Calculations on RhRu$_3$Zr$_4$ [#38] with PET-OMAD-S (machine-learned potential) (remark: doubtful: the cell and its end members may not have kept one structure) yield a ZrRh–ZrRu mixing energy (Cmcm endmembers as reference) of 3.665 meV per atom.